| formula | theory | shortest bond from adsorbate Mo to surface N [Å] | shortest bond from adsorbate Mo to surface Mo [Å] | shortest bond from adsorbate C to surface Mo [Å] | shortest bond from adsorbate O to surface Mo [Å] | longest Mo-C bond length within the adsorbate [Å] | longest C-O bond length within the adsorbate [Å] |
|---|---|---|---|---|---|---|---|
| Mo(NH3)(CO)4 adsorbed on the Mo/N-terminated (001) surface of β-Mo2N | rev-vdW-DF2 | 2.10 | 2.77 | 2.10 | 2.19 | 2.38 | 1.34 |